First-principles data

Task: estimate the r²SCAN result for a complex of one oxygen vacancy and 2 hydrogen atoms near the interface of orthorhombic-phase Hf0.5Zr0.5O2(100) on amorphous SiO2 (in orthorhombic Hf0.5Zr0.5O2, 5.9 Å from interface 1) (remark: one site in one model; shallow levels aren't counted; the passivant doesn't stay bonded at the defect).
Answer: stable charge state (EF at VBM of orthorhombic Hf0.5Zr0.5O2) 4 e and stable charge q for EF at the CBM of orthorhombic Hf0.5Zr0.5O2 -1 e

Task: estimate the harmonic transition-state theory on RPBE//rev-vdW-DF2 result for the reaction Nb(CH3)3Cl2* → Nb(CH3)3Cl* + Cl* on Si-terminated NbSi2(10-12) precovered with 7.8 Cl per nm² (1.53 nm² cell) (remark: the layer has a lower arrangement that the search missed; the surface itself rearranges; the layer rearranges into a higher form than its reference, and a lower one may exist; may be too fast, as any rise to the separated fragments isn't counted).
Answer: common logarithm of the reaction probability per surface collision from the gas phase at 300 °C, layer blocking not included -61.3

Q: What does LAK on r2SCAN geometries give for an O atom (bonded to 3 In and 1 Zn; 3.86 Å from the defect) at interstitial H (charge +1; as a hydroxyl; nearest metals Zn at 2.5 Å, In at 2.6 Å, In at 2.7 Å, In at 2.9 Å and In at 3.1 Å) in amorphous In-Zn-O with In:Zn = 5:1 (remark: such values missed their lab check; a learned potential made the glass)?
A: The ¹⁷O QCC (C_Q) is -2.89 MHz.

Q: What does r2SCAN+rVV10 give for the reaction NH3(g) + H* → NH2* + H2(g) (exchange with a surface group; the molecule's H atom bonds to the surface group's H atom, and the rest of the molecule stays on the surface) at a surface In atom on H-covered InN(0001) surface (3/4 ML H, 1.30 nm² supercell)?
A: The zero-point energy correction to the adsorption energy before reaction is 0.11 eV and the difference in zero-point energy between the separated products and the separated reactants (products minus reactants) is -0.10 eV.

Task: estimate the ωB97M-V/C-PCM//B3LYP-D4 with no outer waters result for the reaction [La(H2O)9]³⁺ + SO4²⁻ ⇌ [La(SO4)(H2O)8]⁺ + H2O in aqueous solution (ligand, in any protonation state: sulfate) (remark: the same calculation in ωB97M-V/SMD missed its lab check).
Answer: common logarithm of the equilibrium binding constant at 25 °C 16.8

Task: estimate the r2SCAN+rVV10//rev-vdW-DF2 result for SiH2Cl2 adsorbed on Si-terminated C54-TiSi2(111) precovered with 4.4 CH3CH(CH3)O per nm² (1.36 nm² cell) (remark: the same calculation in rev-vdW-DF2 missed its lab check on clean surfaces; the surface itself rearranges; the layer rearranges into a lower form than its reference; an adsorbed state may be short-lived; the search may have missed a lower arrangement of the layer).
Answer: binding energy to the surface (negative if bound) -0.26 eV

Task: estimate the HSE06 on r2SCAN geometries result for an In atom (bonded to 5 O at 2.14 to 2.26 Å) in a-InGaZnO (In:Ga:Zn = 2:1:3) (quenched, defect-free, sample ID 4) (remark: such values missed their lab check, which had only other elements; a learned potential made the glass).
Answer: ¹¹⁵In quadrupolar coupling constant C_Q -267 MHz

Task: estimate the HSE06 ΔSCF on r2SCAN geometries result for an O atom (of a hydroxyl; neighbours Ga at 1.85 Å (which has 4 O), Zn at 2.12 Å (4 O); H at 0.982 Å; 0.98 Å from the defect) at interstitial H (charge +1; as a hydroxyl; nearest metals Ga at 2.3 Å, Zn at 2.4 Å, Zn at 2.8 Å, Ga at 3.0 Å and Ga at 3.3 Å) in amorphous Ga-Zn-O with Ga:Zn = 5:1 (remark: a learned potential made the glass; without the cell's charged background, about 0.2 eV higher per unit of positive charge).
Answer: O 1s binding energy relative to the average for oxygen in the defect-free film 1.12 eV

Q: What does DD-RSH-CAM give for substitutional Sr on the Zn site in MgZn3Se4 (P-43m) (alloy with an ordered atomic arrangement) (remark: a charge may not be stable)?
A: The trap level Et − Ev (0/2+) is 0.15 eV and the trap depth Ec − Et (0/2+) is 3.22 eV.

Task: estimate the RPBE result for a near-interface V_O for SiO2 on polar 4H-SiC faces, model 3 (5.6 Å into the amorphous SiO2 from interface 1, the Si face, (0001), of 4H-SiC against SiO2, total charge 0, reaction: Si-Si + H2 → Si-H + H-Si) (remark: one path at one site in one model; may include a change elsewhere in the stack; not checked against measurements).
Answer: Ea (forward) 2.19 eV, Ea,rev 3.06 eV and reaction energy, ΔE -0.87 eV

Task: estimate the LAK on r2SCAN geometries result for an O atom (bonded to 1 Ga and 3 Zn; 3.14 Å from the defect) at an O vacancy (charge 0; the missing O was bonded to 4 Zn; nearest metals Zn at 1.6 Å, Zn at 1.7 Å, Zn at 1.9 Å, Zn at 2.4 Å and Zn at 3.1 Å) in amorphous Ga-Zn-O with Ga:Zn = 1:5 (remark: such values missed their lab check; a learned potential made the glass).
Answer: ¹⁷O QCC (C_Q) 2.33 MHz

Q: What does r²SCAN give for Se substituting for N at an a-type threading edge dislocation (TED) in gallium mononitride (P6_3mc) (Burgers vector 1/3⟨11-20⟩, line along [0001], glide plane (1-100), core structure: 8 ring, one defect per 10.4 Å of line)?
A: The shortest interatomic distance from Se in the bulk crystal (charge state +1) is 2.32 Å and the Löwdin partial charge of Se in the bulk for the +1 charge state is 0.02 e.

Q: What does HSE06 on r2SCAN geometries give for a Zn atom (with a share of the trapped electrons; neighbours O at 1.93, 2.03 and 2.07 Å; nearest metal Zn at 2.40 Å; 1.83 Å from the defect) at an O vacancy (charge 0; the missing O was bonded to 1 Ga and 3 Zn; nearest metals Zn at 1.7 Å, Zn at 1.8 Å, Zn at 1.9 Å, Ga at 3.0 Å and Zn at 3.2 Å) in amorphous Ga-Zn-O with Ga:Zn = 1:2 (remark: such values missed their lab check; a learned potential made the glass; includes a lasting rearrangement of the glass; the sign means little, as η is near 1)?
A: The C_Q(⁶⁷Zn) is -19.7 MHz and the quadrupole asymmetry parameter η is 0.96.

Task: estimate the rev-vdW-DF2 result for H2O on Ni/Si-terminated NiSi(111) in the presence of preadsorbed oxygen (13.0 × 10¹⁴ atoms/cm²) (1.16 nm² surface supercell) (remark: the surface itself rearranges; the layer rearranges into a lower form than its reference; the layer has a lower arrangement that the search missed; may include a further rebuilding of the surface).
Answer: nearest surface Si distance from adsorbate O 1.81 Å and r_max(O–H), adsorbate-internal bonds 1.03 Å

Task: estimate the RPBE result for an adsorbed Pt monomer on compressively strained Al(111) (3%, biaxial) (remark: the same calculation in r2SCAN+rVV10 missed its lab check on metal adatoms).
Answer: adatom binding energy relative to the free atom (negative = bound) -5.445 eV

Q: What does ωB97X-D3(BJ) give for the transition state of the gas-phase oxidative addition NbCp(CO)3 + CH3OH → NbH(CH3O)Cp(CO)3 (singlet path)?
A: The imag. freq. (abs. value) is 1309 cm^-1, the length of the additional C-H bond between the two reactants is 1.60 Å, the order of the additional carbon-hydrogen bond between the two reacting species from Mayer analysis is 0.26 and the sum of Hirshfeld atomic charges Σq over the fragment from reactant 1 is 0.18 e.

Q: What does r²SCAN give for Cu substituting for Si at the coincidence interface of B20 CoSi(001) with Ti-terminated TiN(111) (one solute atom per 1.15 nm², matched at 6:15 surface cells, rotated by 0°, TiN strained by 1.5% and -2.4%) (remark: this method missed its lab check; an idealized interface, with no sites tried inside the TiN; r2SCAN probably overstates its magnetism; the host has moments that may be an artifact; the interface was relaxed in a higher electronic state; the conductor would break within itself first)?
A: The Rice-Wang strengthening energy per solute atom (positive = strengthening, negative = embrittling), solute remaining on the TiN surface is 1.56 eV and the solute effect on work of separation, ΔW_sep per unit area, solute on the TiN cleavage surface is 0.22 J/m2.

Task: estimate the r2SCAN+rVV10 result for a Si atom (bonded to 2 H, and to O of the surface) of intact adsorbed SiH2 on α-quartz SiO2(0001) with 9.7 geminal silanols per nm² (coverage 0.70 per nm²).
Answer: shortest Si–H bond length 1.50 Å, largest bonded Si–H distance 1.51 Å, bond length between adsorbate Si and surface O 1.93 Å and height relative to the topmost heavy atom of the surface before adsorption 1.5 Å

Task: estimate the ωB97M-V//r2SCAN+rVV10 result for the etch step *W + *OH + HF(g) → *W-F + H2O(g) (HF turning OH into H2O; once the site has reacted with 1 HF) on clean (001)-oriented slab of monoclinic WO3 (surface unit cell of 1.08 nm²) (remark: not checked against measurements; a better way to the gas may need less).
Answer: energy change on desorption of the gaseous product 2.25 eV

Q: What does HSE give for substitutional Ru on the In site in bixbyite diindium trioxide (charge +1, spin 1, on the In site with 6 O at a mean 2.18 Å, about Ci symmetry, nucleus: In with 6 O at 2.12 to 2.22 Å, 3.83 Å from the atom with the most spin, mean of 2 alike)?
A: The ¹¹⁵In nuclear quadrupole coupling constant is -121 MHz, the η is 0.63 and the spin-up minus spin-down electron count in the atom's Voronoi cell is 0.001 electrons.

Q: What does rev-vdW-DF2//r2SCAN+rVV10 give for the etch step (*N)(*O)2Si(NH2) + HF(g) → (*N)(*O)2SiF + NH3(g) (HF replacing NH2) on amorphous Si2N2O surface with 1.7 NH2/nm², 3.4 OH/nm² and 3.4 NH/nm² (reacting Si: initial d(Si-O) = 1.63, 1.64 Å, d(Si-N) = 1.71, 1.72 Å, 1.71 Å bond broken, 1.18 nm² supercell) (remark: r2SCAN+rVV10 missed its lab check on barriers; its edge-sharing tetrahedra may be unusually reactive; one patch of a glass that a learned potential made; one site of one small amorphous model; the surface is metastable, as it has a lower form)?
A: The barrier height ΔE‡ above the adsorbed pre-reaction complex is 0.56 eV, the energy of the transition state with respect to the infinitely separated reactants is -0.38 eV and the transition-state energy relative to the adsorbed products is 0.97 eV.

Task: estimate the r2SCAN+rVV10 result for Mo(C6H6)2 on the 2×1 Si(100) surface, each dimer half OH- and half H-terminated, with the OH ends all on one side of the row (molecularly adsorbed at 0.85 per nm²) (remark: the surface is metastable, as it has a lower form).
Answer: maximum adsorption-induced Mo–C bond length change 0.041 Å

Q: What does r2SCAN ΔSCF on r2SCAN+rVV10 geometries give for a Si atom (in SiH3; bonded to 3 H, and to 2 Ti of the surface) of the adsorbed product of the step SiH4 → SiH3* + H* on bare, unpassivated (100) TiN (coverage = 0.86/nm2) (remark: its lab check passed, but had no case like this; the program warned about the relaxation's electronic state; the product may have lower forms)?
A: The binding energy of the Si 2p3/2 photoemission line (zero at the Fermi level, calibrated using one measured line) is 99.69 eV.

Task: estimate the HSE result for interstitial O near the interface of amorphous HfO2 on amorphous InGa3Zn2O8 (5.9 Å into the amorphous InGa3Zn2O8 from interface 1, bonded to 1 Ga + 1 O + 1 Zn at charge 0, bonded to 3 Ga at charge -2) (remark: one site in one model; shallow levels aren't counted; includes a wider rearrangement of the stack; its depth differs with its charge).
Answer: preferred charge state for a Fermi level at the valence band top of amorphous InGa3Zn2O8 0.00 e and q(EF = E_CBM), a-InGa3Zn2O8 -2 e

Task: estimate the r²SCAN result for Cl at a vacancy of Al near Al on Sc's site in ScAl (Pm-3m) (remark: may depend on the cell's size).
Answer: distance from the Cl defect atom to the nearest Al site of the perfect lattice 1.22 Å

Task: estimate the r²SCAN result for an O atom (bonded to 3 Ga; 3.68 Å from the defect) at interstitial H (charge -1; as H on metal; nearest metals Ga at 1.5 Å, Ga at 2.6 Å, Ga at 3.4 Å, Ga at 3.4 Å and Ga at 3.5 Å) in amorphous Ga2O3 (remark: not checked against measurements; a learned potential made the glass; usually not the lowest form at this charge; without the cell's charged background, about 0.2 eV higher per unit of positive charge; with the core hole its sign may differ).
Answer: initial-state O 1s core-level shift (CLS) from the mean O binding energy in the defect-free film -0.21 eV and defect-induced initial-state shift in the O 1s binding energy of the same atom 0.09 eV

Q: What does RPBE-D3//r2SCAN+rVV10 give for RuCp2 adsorbed on bare diamond(100), with symmetric dimers (2×1) (coverage 0.99 per nm², intact) (remark: the same calculation in r2SCAN+rVV10 missed its lab check; partly dissociated, with a bond stretched by over 18%; at best metastable, as a reacted form is lower in r2SCAN+rVV10)?
A: The ΔE_ads (negative means binding) is -4.04 eV.

Task: estimate the r2SCAN+rVV10 result for a gain peak (mostly the N-H stretch of NH bonded to two Si) in the infrared difference spectrum (after less before, reacting groups only, field normal to the surface, 20 cm-1 line width) of the step N-H* + B2H6 → N-B2H5* + H2 on NH2/NH-terminated β-Si3N4(0001) (6.0 NH2 nm⁻², 6.0 NH nm⁻²) (1.5 nm² supercell) (remark: not checked against measurements; the product may have lower forms).
Answer: infrared intensity per cell of a single line as high as the gain peak 14 km/mol

Q: What does rev-vdW-DF2 give for the Ti5Si3(0001) slab with one Rh atom substituted at the Ti site 3.8 Å below its Si/Ti-terminated surface (remark: this method missed its lab check on pure metals)?
A: The substitution energy E_sub (Rh on the Ti site, elemental solid reference states) is -0.20 eV.

Q: What does ωB97X-D3(BJ) give for the gas-phase TS for protolytic formation of Si(NH2)4 from Si(NH2)3(OCH3) and NH3 with release of CH3OH (singlet-state reaction)?
A: The imag. freq. (abs. value) is 944 cm^-1 and the sum of Hirshfeld atomic charges Σq over the fragment from reactant 1 is -0.18 e.

Task: estimate the r²SCAN result for amorphous indium gallium zinc oxide (In:Ga:Zn = 1:2:1 in atomic ratio) with interstitial oxygen (charge -2, as an oxide ion, with O bonded to Ga at 1.85 Å, Ga at 1.93 Å, Zn at 1.94 Å) (remark: a learned potential made the glass).
Answer: highest harmonic vibrational frequency of the defect atoms (host fixed) 622 cm^-1 and net atomic charge of that O from Bader analysis -1.31 e

Task: estimate the HSE06 ΔSCF result for an N atom (bonded to 1 H at 1.03 Å and 3 Si at 1.84 to 1.89 Å; 3.4 Å from the defect's centre; 1.4 Å into the amorphous Si3N4 from the interface) at interstitial H (charge +1; 0.4 Å into the amorphous Si3N4 from the interface) in a stack of Si3N4 on (001) silicon (remark: atoms' shifts narrowly missed their lab check; one small model of the interface; a bond of the stack has broken).
Answer: N 1s chemical shift relative to the same atom in the absence of the defect 2.29 eV